First-principles data

- BN in F-43m, Ni on B's site: DD-RSH-CAM shortest Ni–N bond length, q = +1 1.77 Å, Ni dopant offset from the lattice site at q = +1 0.00 Å, shortest Ni–N bond length, q = 0 1.77 Å, Ni dopant offset from the lattice site at q = 0 0.00 Å, shortest Ni–N bond length, q = -1 1.81 Å, Ni dopant offset from the lattice site at q = -1 0.07 Å
- O(2×2)/Ru(0001) surface with hcp-site O at 1/4 ML coverage, Cl atom (in Cl3Hf; bonded to Hf) of the adsorbed product of the step HfCl4 → HfCl3* + Cl*, coverage = 0.99/nm2: PBEsol ΔSCF on r2SCAN+rVV10 geometries (remark: not checked against measurements; the product may have lower forms) Cl 2p3/2 XPS chemical shift referenced to Cl bonded to Hf in the free HfCl4 molecule after addition of the adsorbate-free surface's work function -2.66 eV
- gaseous ZnMe(NCO), name: (isocyanato)(methyl)zinc: r2SCAN-D4//ωB97X-D3(BJ) (remark: not checked against measurements) adiabatic ionization potential 10.11 eV, AEA 0.32 eV, anion VDE 1.42 eV
- A-type La2O3, vacant oxygen site paired with a vacant oxygen site, charge -2, spin 1, on the O site with 6 La at a mean 2.73 Å and the O site with 4 La at a mean 2.39 Å, about Cs symmetry, nucleus: La with 6 O at 2.38 to 2.85 Å, 3.69 Å from the atom with the most spin: PBEsol on HSE06 geometries spin density integrated over the atom's Voronoi cell 0.131 electrons
- the gas-phase dissociative ionization e⁻ + SeCl(NEtMe) → SeCl⁺ + NEtMe + 2 e⁻: r2SCAN-D4//ωB97X-D3(BJ) (remark: not checked against measurements) thermodynamic threshold (T = 0 K) 11.41 eV
- w-GaN:(Be,O) with Be substituting 2.08% of cations and O substituting 2.08% of anions, stress-free, single Ga47BeN47O special quasirandom structure, lowest-barrier path found without constraints for polarization reversal in 48 formula units: r2SCAN (remark: not checked against measurements) energy barrier to polarisation reversal, ΔEb 113.4 meV per formula unit
- COOH adsorbed on Mo/N-terminated β-Mo2N(001): optB88-vdW//rev-vdW-DF2 (remark: the same calculation in rev-vdW-DF2 missed its lab check) formation energy referenced to gas-phase H2O, CH4 and H2 0.28 eV
- F_O in amorphous In-Zn oxide (In:Zn = 1:2), on the site of a host O formerly bound to Zn (1.88 Å), Zn (1.92 Å), Zn (1.94 Å) and Zn (2.12 Å): DD-PBE0 (remark: a learned potential made the glass; not checked against measurements; one site in one model) incorporation energy of ½F2 into the O vacancy (initial charge 0, final charge +1, Fermi energy at the CBM, negative if exothermic) -4.37 eV, incorporation energy of ½F2 into the O vacancy (initial charge +2, final charge +1, Fermi energy at the CBM, negative if exothermic) -4.18 eV